DFT results

NbS₂F₂ in P1̄, atomically thin sheet, thickness of 2 layers / HISS / calculated direct band gap 3.351 eV
RbHgTlCl₆ (112̄0) surface in P312, 13.6 Å slab / HISS / calculated direct band gap 4.146 eV
Cd₄ZnS₅, film, in (010) orientation,, approximately 10 Å thick, {110} in cubic notation, with tellurium replacing the outermost sulfur / DFT-HSE06 / calculated direct band gap 1.671 eV
AlSe in P63mc, sheet, 2 layers / HSE06@PBE / calculated direct band gap 3.270 eV